First-principles data

Q: What does HSE give for a Bi atom occupying a Ti lattice site (Bi_{Ti}) in ordered PbZr0.5Ti0.5O3 (No. 160)?
A: The Bi–O nearest-neighbour bond length for charge +1 is 2.03 angstrom, the off-center distance of the Bi dopant, charge state +1 is 0.12 angstrom, the Bi–O nearest-neighbour bond length for charge -1 is 2.24 angstrom and the off-center distance of the Bi dopant, charge state -1 is 0.02 angstrom.

Q: What does HSE give for a Bi atom occupying a Li lattice site (Bi_{Li}) in ferroelectric lithium niobate (No. 161) (remark: this charge state isn't settled)?
A: The Bi–O nearest-neighbour bond length for charge +4 is 2.05 angstrom, the off-center distance of the Bi dopant, charge state +4 is 0.01 angstrom, the Bi–O nearest-neighbour bond length for charge +2 is 2.26 angstrom and the off-center distance of the Bi dopant, charge state +2 is 0.28 angstrom.